Simulation summary

| formula | space group | case | theory | remark | result |
|---|---|---|---|---|---|
| Cd₂OSe | I4̄2d | In_Cd defect | r2SCAN with HSE06 band edges | further charges may be stable | transition level ε(1+/0) measured from the VBM 0.83 eV; transition level ε(1+/0) measured down from the CBM 0.01 eV |
| wurtzite ZnTe | P6₃mc | - | r2SCAN+rVV10 | - | shortest Zn–Te distance 2.63 Å |
| (CrₓNb₁₋ₓ)₂GaC (x = 0.25) | P6₃/mmc | random solid solution | r²SCAN | - | mean nearest-neighbour Cr–C distance 2.07 Å; mean nearest-neighbour Nb–C distance 2.17 Å |
| GaN | P6₃mc | migration of the Mg interstitial, wurtzite, q = +2 | HSE06 | - | migration barrier for 3D diffusion 2.11 eV |